HgGeSb2 (space group I-42d, tetragonal), (112) slab by r²SCAN+rVV10 => surface energy σ 0.48 J m-2
LiLa3HfTiO9 (space group P1, triclinic), (20-1) slab by r2SCAN => surface energy σ 1.28 J m-2
BNO4 (space group P2_1/c, monoclinic), (100) slab by r²SCAN+rVV10 (remark: perhaps lowered by a distortion) => surface energy σ 0.11 J m-2
ScNi4P2 (space group R-3m, rhombohedral), (01-15) slab, no spin by r2SCAN => surface energy σ 1.64 J m-2
MnCo2Rh (space group F-43m, cubic), (110) slab by r2SCAN => surface energy σ 1.91 J m-2
calcium ferrite-type CaAl2O4 (space group Pnma), (111) surface by r2SCAN => surface energy σ 1.66 J m-2
Cs4Cd5PdS8 (space group C2), (13-1) surface by r²SCAN+rVV10 => surface energy σ 0.45 J m-2
Ag2SiO3 (space group P2_12_12_1, orthorhombic), (021) slab by r2SCAN (remark: may be polar) => surface energy σ 0.87 J m-2
Al2O3 (space group Cc, monoclinic), (001) slab by r2SCAN => surface energy σ 1.46 J m-2 [experiment: Al2O3 (phase not stated): mean surface energy 0.9 J/m²]
ScNb3Mn4Be4 (space group Pmm2, orthorhombic), (101) slab by r2SCAN => surface energy σ 2.11 J m-2
SrAg2S2 (space group I4_1/amd, tetragonal), (100) slab by r2SCAN => surface energy σ 0.37 J m-2
C9S (space group C2/m, monoclinic), (201) slab by r²SCAN+rVV10 => surface energy σ 0.24 J m-2
RbLi(NO3)2 (space group P-4m2, tetragonal), (110) slab by r2SCAN (remark: perhaps lowered by a distortion) => surface energy σ 0.06 J m-2
NO2 (space group Pnma, orthorhombic), (010) slab by r²SCAN+rVV10 (remark: perhaps lowered by a distortion) => surface energy σ 0.19 J m-2
Co3Ni3C (space group P-3m1), (0001) surface by PBEsol => surface energy σ 0.28 J m-2
Nb2W3Mo4 (space group P-3m1, trigonal), (10-10) slab by r2SCAN => surface energy σ 3.32 J m-2